V4N2PAs (P-6m2) / DFT-PBEsol (remark: without LO-TO splitting) / maximum zone-center phonon frequency (no LO-TO splitting) 592 cm-1
Cs2ThBr5I (I4mm), -0.8% uniaxial strain along [100] / DFT-PBEsol (remark: without LO-TO splitting) / maximum zone-center phonon frequency (no LO-TO splitting) 190 cm-1
Sn₃S₂Se₄ (P3̄m1, trigonal), fixed Zr₃S₂Se₄ cell / DFT (LDA) (remark: without LO-TO splitting) / maximum zone-center phonon frequency (no LO-TO splitting) 343 cm-1
SnPb₃Se₄ (R3̄m, rhombohedral), -2% isotropic strain within the (0001) plane / DFT-PBEsol (remark: without LO-TO splitting) / maximum zone-center phonon frequency (no LO-TO splitting) 161 cm-1
ilmenite-type SnZnO₃, (0001)-plane biaxial strain: +3%, cell clamped out of plane / DFT (r2SCAN) (remark: without LO-TO splitting) / maximum zone-center phonon frequency (no LO-TO splitting) 584 cm-1
Co₅Mg (P6̄2m, hexagonal) / DFT (r2SCAN) (remark: doubtful: it relaxed to a cell whose proportions differ from the given one's by over 8%; without LO-TO splitting) / maximum zone-center phonon frequency (no LO-TO splitting) 347 cm-1
B₄PAsSb₂ (R3m, rhombohedral), uniaxial [112̄0] strain of +1% / PET-OMAD-S+D3(BJ) (machine-learned potential) (remark: without LO-TO splitting) / maximum zone-center phonon frequency (no LO-TO splitting) 773 cm-1
AuAgS₂ (C2/m, monoclinic), uniaxial [100] strain of +2% / HSE06+D3(BJ) (remark: without LO-TO splitting) / maximum zone-center phonon frequency (no LO-TO splitting) 351 cm-1